According to AK13, Sn3Pb3Se2Te4 [Cm] (remark: doubtful) has a directionally averaged hole effective mass (harmonic mean) of 0.100 m_e.
According to DFT (r2SCAN), Te2SeSO8 [Cm] (under uniaxial strain of -2.4% in the [100] direction) has a directionally averaged hole effective mass (harmonic mean) of 3.340 m_e, an E_strain of 3.014 meV/atom and a stress along the uniaxial loading direction (positive for tension) of -2.329 GPa.
According to DFT (PBEsol), MgCdZn2O4 (magnesium cadmium zinc oxide) [R3m] (biaxially strained by +2% in the (11-20) plane) (remark: doubtful: the gap is so narrow that the bands may be inverted) has a directionally averaged hole effective mass (harmonic mean) of 0.372 m_e.
At the DFT (r2SCAN) level, zircon gadolinium vanadate (under uniaxial strain of +1% in the [110] direction) (remark: doubtful) shows a directionally averaged hole effective mass (harmonic mean) of 7.437 m_e.
According to DFT (PBEsol), a sheet of CdCl2 (remark: doubtful) has a directionally averaged hole effective mass (harmonic mean) of 0.997 m_e.
At the rVV10 level, AsOF [Cc] (pressurized to 8 GPa) shows a directionally averaged hole effective mass (harmonic mean) of 1.262 m_e.
According to DFT (PBEsol), Sr4Hf3O10 [I4/mmm] has a directionally averaged hole effective mass (harmonic mean) of 1.326 m_e.
At the sX-LDA level, Li2MnCl4 [I-4] shows a directionally averaged hole effective mass (harmonic mean) of 1.546 m_e and a max. atomic spin moment m_s of 4.687 μ_B.
According to HLE16, Mg3Pb3Se5Te [P3m1] (same cell size and shape as Mg3Cd3Se5Te) has a directionally averaged hole effective mass (harmonic mean) of 1.409 m_e.
According to mBJ, Cs2PtI6 [Fm-3m] (remark: doubtful) has a directionally averaged hole effective mass (harmonic mean) of 1.122 m_e.
At the r²SCAN+D3(BJ) level, RhTeBr [C2/m] shows a directionally averaged hole effective mass (harmonic mean) of 0.973 m_e.
According to DFT (PBEsol), KNiO6I [P312] (under uniaxial strain of +1.2% in the [0001] direction) (remark: doubtful) has a directionally averaged hole effective mass (harmonic mean) of 4.370 m_e.
At the DFT (LDA) level, a nanosheet of ScGeBiTe4 shows a directionally averaged hole effective mass (harmonic mean) of 0.423 m_e.
At the SCC-DFTB+LJ (tight binding) level, C22H12S2 [P2_1] (strained +4.5% in shear between [010] and [100]) (remark: doubtful: the cells may differ in a second way, such as a distortion that only some of them made, so their differences needn't come from the stated change) shows a directionally averaged hole effective mass (harmonic mean) of 3.478 m_e.
At the DFT (PBEsol) level, Mg2CdS2Te [Cmc2_1] (biaxially strained by +3% in the (001) plane) (remark: doubtful) shows a directionally averaged hole effective mass (harmonic mean) of 1.301 m_e.
At the hybrid DFT (HSE06) level, SiC2N4 [Pn-3m] (+3% biaxial (001) strain at constant perpendicular cell length) (remark: doubtful) shows a directionally averaged hole effective mass (harmonic mean) of 0.889 m_e.